Simulation summary

gaseous TiI; PBE0-D3(BJ); d_Ti-I (central atom-ligand bond): 2.622 Å; IAO partial charge of the central Ti atom: 0.52 e; Q_Bader of the central Ti: 0.67 e
transition state for gas-phase ligand exchange between TiI4 and Al(C2H5)3 to give Ti(C2H5)I3 and Al(C2H5)2I, step 1 of 2 on the singlet surface; ωB97X-D3(BJ); Ti–I distance (bond broken in the reaction): 2.57 Å; Ti–I Mayer BO (bond cleaved in the reaction): 1.08; Al–C distance (bond broken in the reaction): 1.99 Å; Al–C Mayer BO (bond cleaved in the reaction): 0.94; r(Ti–C) for the bond made in the reaction: 3.12 Å; Ti–C Mayer BO (bond made in the reaction): 0.11